Computed values

- monoclinic C8H7SbTe2 in No. 4, biaxially strained by -1.5% in the (001) plane, cell otherwise fixed: r2SCAN+D3(BJ) theoretical bandgap 0.6 eV
- monoclinic C26H20N2O4Se4 in No. 15: rVV10 mean Se-site bond distance (CN = 2) 1.901 Å
- cubic Li4HF3 in No. 221, +0.75% axial strain in the [111] direction: HSE06 hybrid DFT (remark: doubtful: the differences between the cells may be largely numerical noise or rounding) me* 1.21 m0
- monoclinic InAlTe2 in No. 8, under uniaxial strain of +3% in the [100] direction, other dimensions fixed: GAM (remark: doubtful: it relaxed to a cell whose proportions differ from the given one's by over 8%) strain-induced change in total energy 3.068 meV atom⁻¹, σ_uniaxial (tensile > 0) 0.879 GPa
- Ca2Ag7AuP4 in Pm, +2.4% biaxial strain in the (001) plane, other dimensions held: mBEEF density of states within about 0.4 eV of the Fermi energy 0.148 states/eV per atom
- trigonal InAlBAs3 in No. 156, ordered P3m1 structure with 33% unlike-atom pairs: GGA-PBEsol mean atomic volume 21 Å^3/atom
- tetragonal Mg2Hg2ZnTe5 in No. 119: mTASK me* 0.17 m0
- tetragonal Ba4CuAuBi2 in No. 123: LDA+U mean atomic volume 33 Å^3/atom